the a-Dy₀.₇Ta₀.₃O₁.₃₁N₀.₃₃/4H-SiC heterojunction was studied in r²SCAN with hybrid band edges (remark: a learned potential made the glass; 4f levels left out), where its valence-edge offset (barrier for holes) equals 1.334 eV. Within r²SCAN with HSE06 band edges, crystalline Mo3TaN4 on amorphous ZrO2 with 4.5 O/nm² between them (remark: a learned potential made the glass; doubtful) is found to have a p-SBH of 3.246 eV.